O-vacancy defect in a-In-Al-Zn-O of metal composition In:Al:Zn = 3:1:2 (atomic), n = 24 electron-trap sites, E_F = E_CBM by r2SCAN (remark: a learned potential made the glass; not checked against measurements) → percentage of sites favoring the +2 charge state energetically 92 %, percentage of sites favoring the 0 charge state energetically 8 %